Simulation summary

BrO2Sn2 (space group I4/mmm) / r2SCAN+rVV10 / formation energy: -1.26 eV per atom
GaIr2 (space group Pmm2), treated as non-magnetic / r²SCAN / formation energy: -0.25 eV per atom
HfSb5Se12 (space group P-1) / r2SCAN+rVV10 / formation energy: -0.38 eV per atom
Ca3O6Y2 (space group P-3m1) / r²SCAN / formation energy: -3.46 eV per atom
AsRh2Si (space group Pmn21) / r²SCAN / formation energy: -0.71 eV per atom
Ge2MgRh3 (space group Pnma) / r²SCAN / formation energy: -0.58 eV per atom
Ni6OsZn (space group Fm-3m) / r²SCAN / formation energy: 0.00 eV per atom
Hf3S4 (space group Cmmm) / r²SCAN / formation energy: -1.64 eV per atom
Tc4Zr5 (space group I-43m) / r²SCAN / formation energy: -0.37 eV per atom
HfO27V10 (space group P1) / HSE06 / formation energy: -2.44 eV per atom
NiS18Zn18 (space group P3m1) / HSE06 / formation energy: -0.90 eV per atom
Ca2OSe (space group Pmmm) / r²SCAN / formation energy: -2.71 eV per atom
GdLa3O24W6 (space group P1) / r²SCAN / formation energy: -2.86 eV per atom
Ra2FeCu3As4 (space group P42/mcm) / r²SCAN / formation energy: -0.59 eV per atom
As2O5Ti (space group P21) / HSE06 / formation energy: -1.92 eV per atom
Fe2GaIr4Li (space group I41/amd) / r²SCAN / formation energy: -0.30 eV per atom
cubic Laves phase Ir2La / r2SCAN+rVV10 / formation energy: -0.77 eV per atom
CdCuLiSe4Si (space group I-4) / HSEsol / formation energy: -0.73 eV per atom
CaFe3Ni2 (space group P6/mmm) / r²SCAN / formation energy: 0.06 eV per atom
MoCoSi (space group P-62m) / r²SCAN / formation energy: -0.37 eV per atom
Fe4Pt5 (space group I4/mmm) / r²SCAN / formation energy: -0.28 eV per atom
GdO16PaZr6 (space group I-4m2) / r²SCAN / formation energy: -3.76 eV per atom
BaCaH4 (space group P21/c) / r²SCAN / formation energy: -0.63 eV per atom
Ag3As6La3LiMg2 (space group P31m) / GGA-PBEsol / formation energy: -0.84 eV per atom
P4Rb8W (space group Fd-3m) / r2SCAN+rVV10 / formation energy: -0.39 eV per atom
Hf2HSe (space group P4/nmm) / r2SCAN+rVV10 / formation energy: -0.84 eV per atom
CrO6Y2 (space group C2/c) / r²SCAN / formation energy: -3.01 eV per atom
B3Be12C9GeN3Si8 (space group P63cm) / r²SCAN / formation energy: -0.34 eV per atom
CaB5C2N2H3 (space group Cmc21) / r²SCAN / formation energy: -0.60 eV per atom
Pt2Rh (space group P-3m1) / r2SCAN+rVV10 / formation energy: -0.01 eV per atom
Cu2AuV3O12 (space group C2/c) / r2SCAN+U / formation energy: -1.48 eV per atom
O4Sn3 (space group P21/c) / r2SCAN+rVV10 / formation energy: -1.65 eV per atom